Computed values

clean monoclinic HfO₂(1̄11) surface, one impact of a neutral 25 eV Ar atom, incident along the normal, aimed at a point 0.1 Å from the highest Hf atom, on a line that passes 1.69 Å from O at the top and 0.10 Å from Hf 0.9 Å below the top, slab at 0 K, depths below the host's highest atom, negative above it
functional: r2SCAN molecular dynamics
remark: one trajectory, not a mean
distance from the projectile to the nearest atom at 39.4 fs: 2.17 Å
distance from the projectile to the nearest atom at 48.5 fs: 2.74 Å
distance from the projectile to the nearest atom at 57.3 fs: 3.19 Å
distance from the projectile to the nearest atom at 66.1 fs: 3.85 Å

aqueous conversion of [Zn(P2O7)(H2O)4]²⁻ (octahedral, singlet, ligand bound by 2 phosphoryl O) to [Zn(P2O7)(H2O)5]²⁻ (octahedral, singlet, ligand bound by 1 phosphoryl O), balanced by liquid water; ligand, in any protonation state: pyrophosphate
functional: PBE0-D3(BJ)/SMD//B3LYP-D4 with no outer waters
remark: not checked against measurements
standard Gibbs free energy change at 25 °C: 23.7 kJ mol⁻¹